| Formula | Space group | Method | Energy spacing of the two uppermost valence bands [eV] |
|---|---|---|---|
| BaAg<sub>2</sub>Pa<sub>2</sub>O<sub>7</sub> (barium silver protactinium oxide) | Immm | DFT-r2SCAN | 0.14 |
| RbCdInF<sub>6</sub> (rubidium cadmium indium fluoride) | Imma | DFT-r2SCAN | 0.51 |
| Sc<sub>2</sub>Cu<sub>2</sub>Sr<sub>3</sub>O<sub>5</sub>Se<sub>2</sub> | I4/mmm | DFT-r2SCAN | 0.00 |
| PaO<sub>5</sub>P | C2/c | DFT-r2SCAN | 0.24 |
| Ca<sub>5</sub>In<sub>2</sub>As<sub>6</sub> (calcium indium arsenide) | Pbam | r2SCAN+rVV10 | 0.00 |
| CsRaSiO<sub>4</sub>H | P2<sub>1</sub> | DFT-r2SCAN | 0.00 |
| K<sub>2</sub>MgZr<sub>2</sub>S<sub>6</sub> (potassium magnesium zirconium sulfide) | C2/m | r2SCAN+rVV10 | 0.00 |
| K<sub>5</sub>AuBr<sub>4</sub> (potassium gold bromide) | C2/m | r2SCAN+rVV10 | 0.86 |
| C<sub>4</sub>H<sub>8</sub>B<sub>8</sub>N<sub>2</sub> | C2/c | r2SCAN+rVV10 | 0.00 |
| Sr<sub>2</sub>YAgS<sub>4</sub> (strontium yttrium silver sulfide) | P2/m | DFT-r2SCAN | 0.34 |
| PrAsO<sub>4</sub> (praseodymium(III) arsenate) | I4<sub>1</sub>/a | DFT-r2SCAN | 0.00 |
| NaInThCl<sub>6</sub> (sodium indium thorium chloride) | P-31c | r2SCAN+rVV10 | 0.34 |
| BaH<sub>2</sub>Br<sub>4</sub> | Fdd2 | r2SCAN+rVV10 | 0.06 |
| Na<sub>10</sub>O<sub>3</sub>Br<sub>4</sub> | I4/mmm | DFT-r2SCAN | 0.00 |
| Tl4SiSe4 | C2/c | r2SCAN+rVV10 | 0.00 |
| CsLiHfS3 | Cmcm | DFT-r2SCAN | 0.02 |